First-principles data

| Formula | Case | Functional | Breaking H–S bond length [angstrom] | Order of the breaking hydrogen-sulfur bond from Mayer analysis | Length of the developing osmium–sulfur bond [angstrom] | MBO of the forming Os–S bond | Length of the developing hydrogen–oxygen bond [angstrom] | MBO of the forming H–O bond |
|---|---|---|---|---|---|---|---|---|
| the transition state of the gas-phase addition OsO4 + H2S → OsO3(OH)(SH) | singlet path | ωB97X-D3(BJ) | 1.64 | 0.53 | 2.68 | 0.57 | 1.21 | 0.44 |